DFT results

formula, symmetry, case, functional, average phonon linewidth-to-frequency ratio at 300 K from the r2SCAN Boltzmann transport equation with the mass of one element modified [%]
LiAg₂AuSi₂P₄, "C2, No. 5", "temperature: 300, mass of: Au, mass: 107.9", "Boltzmann equation in r2SCAN, with Au's mass set to 107.9", 13.5